Scandium replacing arsenic (Sc_{As}) in As2Se3 in C2/m, monoclinic (Wyckoff position 4i, 6-fold coordinated by Se at 2.68 Å on average, Δμ_i = 0 for all elements (elemental references)) was studied in r2SCAN+rVV10 with HSE06 band edges (remark: not checked against measurements), where its formation energy (E_F = E_g/2) equals -4.59 eV and its ground-state defect charge for E_F − E_V = E_g/2 equals 0.00 e.

the reaction CH4* → CH3* + H* on Si-terminated IrSi(011) (axes b < a < c) precovered with 8.9 CH3 per nm² (1.57 nm² cell) was studied in harmonic transition-state theory on rev-vdW-DF2 (remark: this method missed its lab check on clean surfaces' barriers; the layer rearranges into a lower form than its reference; the layer has a lower arrangement that the search missed; counts from the reactant's rearranged layer; the top may be too high, as its layer is in a higher form than the reactant's), where its log10 of the rate constant of the forward reaction in s⁻¹ at 200 °C equals -9.9, its log10 of the rate constant of the forward reaction in s⁻¹ at 300 °C equals -6.6 and its log10 of the rate constant of the forward reaction in s⁻¹ at 400 °C equals -4.3.

Within HSE06, O vacancy with 2 added F atoms near the monoclinic HfO2(001)/amorphous SiO2 interface (d = 0.2 Å from interface 1 into m-HfO2) (remark: one site in one model; the defect moves or rebonds away from this site; includes a wider rearrangement of the stack; not checked against measurements) is found to have a binding energy (positive if bound) relative to 2 separate atoms of interstitial F 4.7 Å into the amorphous SiO2 (Fermi level at the VBM of monoclinic HfO2) of 3.28 eV.

Beryllium diffusing by the vacancy mechanism in TiSi2 in Cmcm, orthorhombic (substituting for Si, with an Si vacancy partner, cell setting a < c < b, rich conditions bounded by the elemental phases or by spontaneous vacancy formation, other compounds neglected) was studied in r2SCAN (remark: this method missed its lab check; diffusion in real samples may be far faster), where its Ti-rich activation energy for diffusion via equilibrium vacancies equals 1.43 eV and its Si-rich activation energy for diffusion via equilibrium vacancies equals 2.13 eV.